{"formula": "CH3CH(CH3)OH* → CH3CH(CH3)O* + H* on Rh(111) already carrying 6.0 × 10¹⁴ Cl adatoms/cm²", "case": "simulation cell of 1.01 nm² in the surface plane", "xc": "RPBE//rev-vdW-DF2", "transition-state destabilisation relative to the clean surface, both energies referenced to the gas (positive = less stable) [eV]": 0.46}
{"formula": "a-In–Ga–Zn–O with cation ratio In:Ga:Zn = 1:2:1", "case": "O atom (bonded to 2 Ga and 1 Zn; 2.85 Å from the defect) at an O vacancy holding two H (charge +2; as one H on metal and a hydroxyl; the missing O was bonded to 1 In, 1 Ga and 1 Zn; nearest metals Zn at 1.9 Å, Ga at 2.1 Å, In at 2.9 Å, Ga at 3.3 Å and Ga at 3.3 Å)", "xc": "r2SCAN meta-GGA", "remark": "not checked against measurements; a learned potential made the glass; without the cell's charged background, about 0.2 eV higher per unit of positive charge; with the core hole its sign may differ", "initial-state O 1s core-level shift (CLS) from the mean O binding energy in the defect-free film [eV]": -0.19, "O 1s BE shift (initial state only, same atom, defective minus pristine) [eV]": 0.15}
{"formula": "the reaction HCHO* → HCO* + H* on Ir(111) precovered with 2.5 Me-amd per nm²", "case": "1.61 nm² cell, Me-amd: N,N'-dimethylacetamidinate", "xc": "r2SCAN+rVV10//rev-vdW-DF2", "remark": "the same calculation in rev-vdW-DF2 missed its lab check on clean surfaces' barriers", "activation barrier relative to the adsorbed reactant [eV]": 0.11, "transition-state energy relative to the separately adsorbed products [eV]": 0.79}
{"formula": "wurtzite AlN", "sg": "P63mc", "case": "As on N's site, net spin 1 μB at charge +3 and 2 μB at charge +2", "xc": "DD-r2SCAN", "remark": "the spin is unsure; one vibration describes it poorly; such barriers missed their lab check, and real ones can be far lower", "classical h⁺ capture barrier (CCD curve crossing, q_initial = +2) [eV]": 0.13}
{"formula": "Mo(110), with half a layer of O in threefold hollows (2×1)", "case": "band of the C-H stretch of CH3 bonded to N (the higher in wavenumber of 2 such; one mode per cell) at the reacting site after the step SiMe3(NMe2) → SiMe3* + NMe2*, 1.1 nm² cell", "xc": "GGA-PBEsol", "remark": "not checked against measurements; the product may have lower forms", "integrated IR absorption intensity per cell, polarised along the surface normal [km/mol]": 9.4}
{"formula": "F-covered α-cristobalite SiO2(101), 4.9 F per nm²", "case": "ligand transfer F* + Al(C2H5)3 → C2H5* + AlF(C2H5)2, which hands C2H5 to a top Si atom (originally bonded to 3 O and 1 F), lateral cell area of 1.63 nm²", "xc": "r2SCAN+rVV10", "r(C-Si) at the TS, bond formed [angstrom]": 2.46, "r(Al-F) at the TS, bond formed [angstrom]": 1.90, "r(Al-C) at the TS, bond broken [angstrom]": 2.06, "r(F-Si) at the TS, bond broken [angstrom]": 1.69, "lower bound on the magnitude of the transition-state imaginary frequency [cm⁻¹]": 152}
{"formula": "a-InGaZnO4 obtained at a quenching rate of 3 K ps⁻¹", "case": "In atom (bonded to 5 O; 3.94 Å from the defect) at an O vacancy with one H 2.1 Å away (charge -1; as H on metal; the missing O was bonded to 2 In, 1 Ga and 1 Zn; the metals nearest to the vacant site are In at 1.3 Å, In at 2.1 Å, Ga at 2.3 Å, Zn at 2.7 Å and Ga at 3.4 Å)", "xc": "r2SCAN meta-GGA", "remark": "not checked against measurements; a learned potential made the glass; metals trap two of the electrons, and in HSE06 such forms are almost never as stable as charge +1; without the cell's charged background, about 0.2 eV higher per unit of positive charge; with the core hole its sign may differ", "initial-state In 1s core-level shift (CLS) from the mean In binding energy in the defect-free film [eV]": 0.34, "In 1s BE shift (initial state only, same atom, defective minus pristine) [eV]": 0.27}
{"formula": "C interstitial near the Al2O3/4H-SiC(0001) interface", "case": "0.7 Å into the amorphous Al2O3 from interface 1, the Si face, (0001), of 4H-SiC against Al2O3, bonded to 1 C + 3 Si at charge +2, bonded to 4 Si at charge -2", "xc": "HSE06 hybrid DFT", "remark": "one site in one model; the defect moves or rebonds away from this site", "net spin magnetic moment in charge state 0 [Bohr magnetons]": 0.00, "d(C–Si), shortest bond of the C atom, q = 0 [angstrom]": 1.852, "IAO charge of the C atom, charge state 0 [e]": -1.09}
{"formula": "the gas-phase oxidative addition WCp2 + HF → WHCp2F", "xc": "transition-state theory with Eckart tunneling on ωB97M-V//ωB97X-D3(BJ)", "remark": "this method missed its lab check on rates; needs a change of spin, so may be far slower; may be far slower at low pressure; a path in another spin may be far faster; strong spin-orbit coupling is left out", "log10 of the HPL rate coefficient (cm³ molecule⁻¹ s⁻¹) on the triplet PES at 100 °C": -21.8, "log10 of the HPL rate coefficient (cm³ molecule⁻¹ s⁻¹) on the triplet PES at 200 °C": -19.9, "log10 of the HPL rate coefficient (cm³ molecule⁻¹ s⁻¹) on the triplet PES at 300 °C": -18.6, "log10 of the HPL rate coefficient (cm³ molecule⁻¹ s⁻¹) on the triplet PES at 400 °C": -17.6}
{"formula": "gallium nitride (GaN)", "case": "(In(Ga)–V(Ga)) defect complex, μ_tot(q = -2) = 1 μB, μ_tot(q = -3) = 0 μB", "xc": "DD-r2SCAN", "remark": "from an extrapolated curve; such barriers missed their lab check, and real ones can be far lower", "classical h⁺ capture barrier (CCD curve crossing, q_initial = -3) [eV]": 2.17}
{"formula": "Si0.5Ge0.5(100)-(2×1) with one H per dimer atom", "case": "etch step Cl2(g) → Cl (on a further Ge) + Cl (on a further Si), with the surface's Si-Ge parted (the first reaction of Cl2 near the Si-Ge dimer bond of (*Ge)2(*GeH)SiH), near the site: one Ge atom starts bonded to H at 1.54, Si at 2.40, Si at 2.41, Si at 2.44 Å, 1.22 nm² cell", "xc": "transition-state theory on HSE06-D3(BJ)//r2SCAN+rVV10", "remark": "r2SCAN+rVV10 missed its lab check on barriers; another bond may react more easily; one random arrangement of the alloy", "log10(rate/s⁻¹) per free site, from the gas at 1 Torr and 25 °C": -2.3, "log10(rate/s⁻¹) per free site, from the gas at 1 Torr and 250 °C": -0.3, "log10(rate/s⁻¹) per free site, from the gas at 1 Torr and 600 °C": 1.0, "log10 of the rate coefficient in s⁻¹ for crossing the activation barrier from the adsorbed state, 25 °C": 4.0, "log10 of the rate coefficient in s⁻¹ for crossing the activation barrier from the adsorbed state, 250 °C": 7.4, "log10 of the rate coefficient in s⁻¹ for crossing the activation barrier from the adsorbed state, 600 °C": 9.3}
{"formula": "C", "sg": "Fd-3m", "case": "B on C's site next to Ge on C's site, charge 0, spin 1/2, about C3v symmetry, nucleus: Ge with 3 C at 1.78 Å and 1 B at 1.86 Å, part of the defect, 1.86 Å from the atom with the most spin", "xc": "PBEsol on HSE06 geometries", "e²qQ/h of ⁷³Ge [MHz]": -34.9, "local spin population from Voronoi analysis [electrons]": 0.159}
{"formula": "HfO2 on GaN(0001)", "case": "Ga atom (bonded to 4 N at 1.90 to 1.98 Å; 1.9 Å from the defect's centre; 1.6 Å into the GaN from the interface at the N face (000-1) of GaN) at an N dangling bond (backed by three Ga) (charge -1; 0.9 Å into the GaN from the interface at the N face (000-1) of GaN) in a stack", "xc": "PBEsol ΔSCF on HSE06 geometries", "remark": "atoms' shifts narrowly missed their lab check; one small model of the interface", "XPS binding-energy shift of Ga 2p from the same atom's defect-free value [eV]": -0.67, "initial-state part of the defect-induced Ga 2p BE shift (same atom, with vs. without the defect) [eV]": -0.61, "final-state term of ΔE_B(Ga 2p) relative to the same atom in the defect-free model [eV]": -0.06}
{"formula": "ordered In0.25Al0.75P", "sg": "P-43m", "case": "Ge(P), alloy with an ordered atomic arrangement", "xc": "r2SCAN with HSE06 band edges", "remark": "this method missed its lab check on levels", "zero-phonon line for electron capture in charge state 0 [eV]": 1.55, "lattice relaxation energy for electron capture by the 0 charge state [eV]": 0.27, "mean phonon energy of the q → q − 1 electron-capture transition with q = 0 [meV]": 33, "Huang–Rhys factor S (lower bound, electron capture, q = 0)": 8.0, "classical electron capture barrier for charge state 0 [eV]": 1.55, "PL FWHM (300 K, electron capture, initial charge 0) [eV]": 0.29}
{"formula": "the gas-phase silylation SiBr4 + SiH2Cl2 → SiHCl2SiBr3 + HBr", "xc": "transition-state theory with Eckart tunneling on PW6B95-D3(BJ)//ωB97X-D3(BJ)", "remark": "not checked against measurements", "log10 k_HPL at 100 °C (k in cm³/molecule/s)": -48.4, "log10 k_HPL at 200 °C (k in cm³/molecule/s)": -41.2, "log10 k_HPL at 300 °C (k in cm³/molecule/s)": -36.4, "log10 k_HPL at 400 °C (k in cm³/molecule/s)": -33.1}
{"formula": "Al3Ru2", "sg": "I4/mmm", "xc": "PBEsol + non-self-consistent spin-orbit coupling on rescaled r2SCAN geometries", "remark": "not checked against measurements", "bulk ballistic G/A along [110] (T = 300 K) [×10¹⁵ S/m²]": 0.510}
{"formula": "BPSG with an atomic ratio B:P:Si = 3:2:14 (modeled as Si28B6P4O75)", "case": "reaction P=O + HCl → P(Cl)-OH of one molecule with one P=O bond, one typical site, bond length 1.45 Å, first shell of attacked P: O at 1.45, 1.56, 1.56, 1.58 Å, first shell of double-bonded O: 1 P", "xc": "r2SCAN on r2SCAN+rVV10 geometries", "remark": "barely checked against measurements; the glass is a bond-switching model; probably about 0.2 eV too low, to judge by coupled cluster on molecules", "E_TS − E(lowest state of the molecule beside the bond) [eV]": 1.27}
{"formula": "gas-phase ligand transfer PtH(CH3)(1,5-cod) + SiH4 → PtH2(1,5-cod) + SiH3CH3", "case": "cod: 1,5-cyclooctadiene", "xc": "PW6B95-D3(BJ)//ωB97X-D3(BJ)", "remark": "not checked against measurements", "enthalpy change from reactants to products at 298 K [kJ/mol]": -40.3}
{"formula": "sulfur-doped germanium (Fd-3m) with a substitutional dopant concentration of 3.4×10²⁰ cm⁻³ (0.781 at.%)", "case": "neutral dopants arranged periodically, fixed undoped r2SCAN cell, without spin-orbit interaction, E_c evaluated at L", "xc": "HSE06 on r2SCAN geometries", "remark": "not checked against measurements; the band edge that is followed isn't the host's outermost in this method; its carriers are neither clearly free nor bound", "calculated dopant-induced band-gap change ΔE_g between host-derived band edges [eV]": 0.040}
{"formula": "SiH2(NHtBu)2 adsorbed on bare TiN(111), ending in Ti", "case": "coverage 0.68 per nm², reacted: split into SiC8H21N2 (on Ti) and H (on Ti), 1 Si-H bond opened", "xc": "rev-vdW-DF2", "remark": "the same calculation in r2SCAN+rVV10 missed its lab check; other products may be lower", "ΔE_ads, reactive, from the gas phase (exothermic < 0) [eV]": -4.28}
{"formula": "m-zirconia", "case": "(Al(Zr)–Sc(Zr)) defect complex, charge -1, spin 1/2, about C1 symmetry, nucleus: Zr with 7 O at 2.05 to 2.30 Å, 4.76 Å from the atom with the most spin", "xc": "PBEsol on HSE06 geometries", "remark": "this charge is never the stable one; the isotropic part lacks core polarization", "⁹¹Zr dipolar hyperfine term T (A∥ = a_iso + 2T) [MHz]": -0.56}
{"formula": "clean aluminum (111) surface", "case": "reaction F* + SiF3* → SiF4 (ligand's removal by a reducing agent's fragment; following SiF4 → SiF3* + F*; the grafted Si is bonded to one Al of the surface), 1.10 nm² slab cell", "xc": "r2SCAN+rVV10", "remark": "the reference surface isn't in its lowest form", "transition-state interatomic distance of the Si–F bond made in the reaction [angstrom]": 2.03, "d(Si–Al) at the TS (bond cleaved) [angstrom]": 2.41, "d(F–Al) at the TS (bond cleaved) [angstrom]": 1.83, "lower bound on the TS imaginary frequency [cm⁻¹]": 199}
{"formula": "bare (0001) face of beta-Si3N4", "case": "C atom (bonded to 3 H and Si, and to Si of the surface) of intact adsorbed SiMe4, surface concentration Γ = 0.67 nm⁻²", "xc": "PBEsol ΔSCF on r2SCAN+rVV10 geometries", "remark": "not checked against measurements; the surface is metastable, as it has a lower form; at best metastable, as a reacted form is lower", "core-level C 1s binding-energy shift (relative to C bonded to 3 H and Si in gaseous SiMe4) [eV]": 0.60}
{"formula": "cubic boron nitride", "case": "(C(B)–O(N)) defect complex, charge +1, spin 1/2, about C3v symmetry, nucleus: B with 4 N at 1.54 to 1.58 Å, 2.33 Å from the atom with the most spin, mean of 3 alike", "xc": "PBEsol on HSE06 geometries", "¹¹B Fermi contact term A_iso [MHz]": 24.0, "A_dip(¹¹B) (A∥ = A_iso + 2A_dip) [MHz]": 2.38, "boron-11 quadrupole coupling constant (QCC) [MHz]": 0.53, "local spin population from Voronoi analysis [electrons]": 0.026}
{"formula": "elementary step N2H4* + F* ⟶ NH2NH* + HF* on F-precovered Ru(0001) at 11.8 F per nm²", "case": "simulation cell of 1.02 nm² in the surface plane", "xc": "harmonic transition-state theory on rev-vdW-DF2", "remark": "this method missed its lab check on clean surfaces' barriers; an adsorbed state may be short-lived", "log10 of the reverse rate constant in s⁻¹ at 300 °C, per site at unit coverages": 3.1}
{"formula": "cadmium telluride (CdTe)", "case": "P(Te), charge -1, atom: Te with 4 Cd at 2.83 to 2.90 Å, 4.6 Å from the defect", "xc": "HSE06 ΔSCF on r2SCAN geometries", "remark": "such values missed their lab check, which had only other elements", "Te 3d core-level binding energy shift from the defect-free crystal [eV]": -0.31}
{"formula": "zinc oxide (ZnO)", "case": "Au(Zn), charge state +1, off-center Au, phonon-carrier scattering neglected, directionally averaged", "xc": "r2SCAN + T-matrix and Boltzmann transport", "remark": "this method missed its lab check on dopants that give free carriers; the defect's scattering is probably a little low; sensitive to a small gap between the defect's levels", "phononic thermal conductivity at 300 K with 1 × 10¹⁷ defects per cubic centimeter [W/(m·K)]": 48.0, "κ_ph (T = 300 K, n_def = 1 × 10¹⁸ cm⁻³) [W/(m·K)]": 47.2, "lattice thermal conductivity at 300 K for a defect concentration of 1 × 10¹⁹ cm⁻³ [W/(m·K)]": 41.8, "κ_latt(300 K) at a defect concentration of 1×10²⁰ cm⁻³ [W/(m·K)]": 26.1, "lattice thermal conductivity at 300 K for a defect concentration of 1 × 10²¹ cm⁻³ [W/(m·K)]": 9.57}
{"formula": "bixbyite indium oxide", "case": "(Ga(In)–Ga(In)) defect complex, charge +1, spin 1/2, on the In site with 6 O at a mean 2.18 Å and the In site with 6 O at a mean 2.19 Å, about C1 symmetry, nucleus: In with 6 O at 2.12 to 2.31 Å, 2.31 Å from the atom with the most spin", "xc": "PBEsol on HSE06 geometries", "C_Q(¹¹⁵In) [MHz]": 143, "local spin population from Voronoi analysis [electrons]": -0.004}
{"formula": "GaAs", "sg": "F-43m", "case": "P on As's site at the As core of the 30° Shockley partial, Burgers vector 1/6⟨112⟩, line along ⟨110⟩, glide plane (111), core structure: glide set, with its core atoms paired along the line, one defect per 16.0 Å of line", "xc": "HSE06 on r2SCAN geometries", "remark": "the same calculation in r2SCAN missed its lab check in Si", "dislocation binding energy of the defect with charge 0, positive if attractive [eV]": 0.11}
{"formula": "bare W(110) plus 14.2 O/nm²", "case": "one impact of a neutral 15 eV Ar atom, incident along the normal, aimed at a point 0.1 Å from the middle of the widest gap between the top atoms, on a line that passes 1.47 Å from O 1.2 Å above the top and 1.59 Å from O 1.2 Å above the top, slab at 0 K, at the moment of the greatest force on the projectile", "xc": "r2SCAN+rVV10 on r2SCAN geometries", "remark": "not checked against measurements; one trajectory, not a mean", "potential energy change ΔE_pot from the resting slab and far-off projectile [eV]": 10.64}
{"formula": "a-In–Ga–Zn–O with cation ratio In:Ga:Zn = 1:3:2", "case": "O atom (bonded to 1 In, 1 Ga and 2 Zn; 3.81 Å from the defect) at an O vacancy (charge 0; the missing O was bonded to 1 Ga and 3 Zn; nearest metals Zn at 1.2 Å, Ga at 1.4 Å, Zn at 3.0 Å, Zn at 3.2 Å and Ga at 3.2 Å)", "xc": "HSE06 on r2SCAN geometries", "remark": "such values missed their lab check; a learned potential made the glass; includes a lasting rearrangement of the glass", "NQCC C_Q for ¹⁷O [MHz]": -1.85}
{"formula": "BiSbTe3", "sg": "P2/m", "case": "Pd(i), ordered alloy, chemical potentials referenced to the elemental phases", "xc": "rev-vdW-DF2 with HSE06 band edges", "remark": "an unsure finite-size correction; a lower state may be missing; not checked against measurements", "formation energy with the Fermi level at midgap [eV]": 0.17, "ground-state defect charge for E_F − E_V = E_g/2 [e]": 0.00}